[r2SCAN] amorphous In-Zn oxide (In:Zn = 1:5), Zn atom (bonded to 4 O; 2.40 Å from the defect) at interstitial H (charge +1; as a hydroxyl; nearest metals Zn at 2.3 Å, Zn at 2.4 Å, Zn at 2.6 Å, Zn at 2.7 Å and Zn at 2.8 Å) (remark: such values missed their lab check; a learned potential made the glass; includes a lasting rearrangement of the glass): QCC C_Q for Zn-67 = -19.7 MHz, EFG asymmetry parameter η = 0.81
[r2SCAN] substitutional Ni on the Si site at the Si-terminated CoSi2(111)/β-Si3N4(0001) coincidence interface, on the most open Si position, 1 solute per 0.49 nm², 4:1 surface-cell ratio, 0° in-plane rotation, Si3N4 under -1.2% and -1.2% strain (remark: not checked against measurements; an idealized interface, with no sites tried inside the Si3N4; depends on the coverage, as the cell is narrow): E_seg relative to a substitutional site in bulk CoSi2 (negative if bound) = -0.29 eV
[r2SCAN] symmetric [1-210]-tilt grain boundary on (10-13) in hcp Ru, tensile loading along the GB normal, 0 K, lateral cell constrained, 44 sites, minimum in-plane width 2.7 Å, GBs 13 Å apart, E_cut = 450 eV, strain referred to the clean bicrystal length (remark: not fully relaxed): centre-to-nearest-nucleus radius of the biggest void at 12% elongation = 2.6 angstrom, maximum sideways shift between adjacent atoms at a strain of 12% = 0.8 angstrom
[HSE06] gallium phosphide, Pd_Ga, spin magnetic moments of 2 and 3 μB in charge states +1 and 0, respectively (remark: the spin is unsure): (1+/0) level relative to the valence band maximum = 0.15 eV, donor ionization energy (1+/0) = 2.11 eV
[RPBE//rev-vdW-DF2] decomposition of surface-bound SiH3Cl to surface-bound SiH3 and Cl on Si-terminated CoSi2(111) bearing an Cl precoverage of 9.9 per nm², supercell area of 1.12 nm² (remark: the layer has a lower arrangement that the search missed; the saddle has no imaginary mode on a rigid slab; the layer rearranges into a higher form than its reference, and a lower one may exist; may include a further rebuilding of the surface; DFT didn't follow the whole path): ETS relative to the gas-phase reactant = 5.32 eV
[ωB97M-V/C-PCM//B3LYP-D4] the aqueous cleavage of the Ge-Ge bond of GeH(OH)2-GeH3 (a cluster model of germanium) by HF with H3O⁺, 3 further explicit waters, etchant at 1 mol/L, its parts already together, associative path (remark: this method missed its lab check): Gibbs free energy of the reactant complex relative to the separated reactants at 25 °C = 7.9 kJ/mol, G_rel of the 1st intermediate (adduct, T = 25 °C, referenced to separated reactants) = 76.9 kJ/mol, ΔG(TS2, Ge–Ge cleavage) vs. separated reactants at 25 °C = 177.4 kJ/mol, ΔG(IM2) relative to isolated reactants (bond cleaved, new group on central atom, T = 25 °C) = 176.1 kJ/mol, G(TS3, 2 H transfers) − ΣG(isolated reactants) at 25 °C = 169.0 kJ/mol, relative Gibbs energy of the post-reaction complex (25 °C, separated reactants as zero) = 9.9 kJ/mol
[r²SCAN with HSE06 band edges] Dy2O3 in Ia-3, Pd substituting for Dy, at the 8a Wyckoff position with 6 O nearest neighbours, average distance 2.28 Å (remark: less sure for a partly filled d or f shell; a charge may not be stable; the host's gap may be too narrow): (1−/2−) level relative to the valence band maximum = 3.96 eV, (1−/2−) level's depth below the conduction band minimum = 1.50 eV, (2−/3−) level relative to the valence band maximum = 4.06 eV, (2−/3−) level's depth below the conduction band minimum = 1.40 eV
[RPBE//r²SCAN+rVV10] alpha-cristobalite SiO2 (101) surface, single silanol coverage 4.9 /nm², reaction O-La(iPrCp)2* + O3 → O-La(iPrCp)(iPrCpO3)* (oxidant's insertion; following O-H* + La(iPrCp)3 → O-La(iPrCp)2* + iPrCpH; the grafted La is bonded to two O and two OH of the surface), 1.63 nm² supercell (remark: not checked against measurements; an electron probably moves on adsorption; the reference surface relaxed to a lower form; the surface has already gained unpaired spins): reactant adsorption energy (negative if bound) = -0.32 eV